DFT results

formula & space group & case & functional & calculated E_gap [eV] \\
\hline
SnZrSr₂O₆ & P2₁/c & (010)-oriented surface, t_film = 11.5 Å & HISS & 5.10 \\
Rh₂Mg & P6₃/mmc & (101̄0)-oriented surface, t_film = 8.8 Å & r2SCAN meta-GGA & 0.00 \\
ordered In₀.₂Ga₀.₈As₀.₈Sb₀.₂ & Cm & - & HSE06 hybrid DFT & 0.69 \\
AgRb₂Cl₇ & C2/m & (010)-oriented surface, t_film = 6.9 Å & r²SCAN+D3(BJ)-ATM & 1.05 \\
Bi₃PS₃ & P2₁/m & (010)-oriented surface, t_film = 4.1 Å & HSE06 hybrid DFT & 1.60 \\
GaAl4N5 & Immm & - & DFT-LDA & 3.01 \\
CsF₂ & - & film, in (001) orientation,, thickness ≈ 11 Å, Cl substituted for the outermost F & HSE06 hybrid DFT & 0.00 \\
Au₂GeSb & Pmmn & (001)-oriented surface, t_film = 14.8 Å & r²SCAN+SOC & 0.00 \\
Zn₂HgSSe₂ & Cm & - & r2SCAN meta-GGA & 0.52 \\
Ag₂Cd₃Pd₄ & Immm & - & DFT (PBEsol) & 0.00 \\
AuPd₂Ca₃ & P4/mmm & (110)-oriented surface, t_film = 4.9 Å & HSE06 hybrid DFT & 0.00 \\
ordered HfSi₀.₅Ge₀.₅O₄ & I4̄m2 & - & HSE06@PBE & 6.84 \\